First-principles data

According to HISS, C on O's site near the interface of amorphous SiO2 on amorphous InGaZnO4 (2.5 Å into the amorphous InGaZnO4 from interface 2) (remark: one site in one model; the glass itself may hold the carrier; includes a wider rearrangement of the stack; an unsure charge correction; the same calculation in HSE06 missed its lab check) has a transition level above valence band of amorphous InGaZnO4 (+6/+4) of 2.78 eV.
According to HSE06 hybrid DFT, Mg_Ga near the a-Al2O3/a-InGaZnO4 interface (within a-InGaZnO4, 0.2 Å beyond interface 2, first shell of 5 O) (remark: one site in one model; a metastable level; this method missed its lab check) has a transition level above valence band of amorphous InGaZnO4 (0/-1) of 1.61 eV, a transition level below conduction band of amorphous InGaZnO4 (0/-1) of 1.02 eV, a transition level above valence band of amorphous Al2O3 (0/-1) of 1.48 eV and a transition level below conduction band of amorphous Al2O3 (0/-1) of 3.96 eV.
At the HSE06 hybrid DFT level, a near-interfacial V_O defect (neighbor substitution: 2 Hf → 2 Al) in the all-amorphous HfO2/InGaZnO4 heterostructure (0.0 Å into the a-HfO2 from interface 1) (remark: one site in one model; the defect moves or rebonds away from this site; includes a wider rearrangement of the stack; involves a charge at which the stack's own anions bond to each other; an unsure charge correction; this method missed its lab check) shows a transition level above valence band of amorphous InGaZnO4 (+2/0) of 1.12 eV.